Simulation summary

According to r²SCAN+rVV10, thallium gallium selenide [I4/mcm] has a mean Bader basin volume (Tl) of 26.8 Å³, a mean Bader basin volume (Ga) of 14.2 Å³ and a mean Bader basin volume (Se) of 31.2 Å³.